Computed values

[r²SCAN+D3(BJ)] Sr2AsPF2 [Pm]: DOS within ~0.4 eV of E_F = 0.149 states/eV per atom, alloy formation enthalpy from the Cmcm parent compounds SrAsF and SrPF = 8.868 meV per atom
[HSE06] Ag4W4Zr3Hf [I4mm] (remark: doubtful: it includes the strain energy of another functional's geometry): alloy formation enthalpy from the P4/nmm parent compounds HfWAg and ZrWAg = 0.903 meV per atom
[r²SCAN+D3(BJ)] K2SCl6 [C2/m] (remark: doubtful): hole eff. mass (directional harmonic avg.) = 1.907 m_e
[PBEsol] PdRb2Br4Cl2 [I4/mmm], neutral Cl vacancy (V_Cl), 36-atom simulation cell, with respect to the elemental phases: formation enthalpy = 1.23 eV
[r²SCAN+rVV10] Sn4Ni2Pd [C2/m], (110) face, t_film = 3.9 Å: WF = 4.60 eV
[HSE06] Al4InP2As3 [Cm]: formation enthalpy = -0.60 eV/atom
[r²SCAN] Sr5Ir3O12 [P-62m], Pt substituting for Ir, 1 in 6: energy of substitution = 0.72 eV
[rVV10] 1T-niobium ditelluride [P-3m1], Zr substituting for Nb (Zr_Nb), 1-in-9 replacement: energy of substitution = -1.38 eV
[HSE06] AlVO3 [P2_1/m], (110) face, t_film = 10.4 Å (remark: not the ground state): surface energy γ = 1.09 J m-2
[LDA] Al2Si2O7 [P21/c], neutral Si-on-Al antisite, 44-atom cell, from the pure elements (remark: doubtful: it includes the strain energy of another functional's geometry): formation enthalpy = 4.42 eV
[PBEsol] NbTa2P, (010) surface slab, ≈14-Å-thick layer with the outermost Nb substituted by Mo, indices in the ordered crystal's lattice basis: WF = 4.73 eV
[MACE-MPA-0 (machine-learned potential)] hexagonal zirconium monoxide, (10-11) face, t_film = 7.8 Å: surface energy γ = 0.95 J m-2
[HSE06] IrPTe [P2_1/c] (remark: doubtful: it includes the strain energy of another functional's geometry): formation enthalpy = -0.71 eV/atom
[PBEsol] CdMgRb2F6 [Fm-3m] (remark: without LO-TO splitting): highest-frequency Γ mode without LO–TO splitting = 486 cm-1
[r²SCAN] Cu3Ag7 [R-3m], neutral Cu vacancy (V_Cu) (12-fold site), 40-atom host supercell: DOS within ~0.4 eV of E_F = 0.272 states/eV per atom
[MACE-MPA-0 (machine-learned potential)] Ag3Au [C2/m], neutral Ag vacancy (V_Ag) (next to 9 Ag and 3 Au), 36-atom simulation cell, Ag-rich chemical potentials: formation enthalpy = 0.70 eV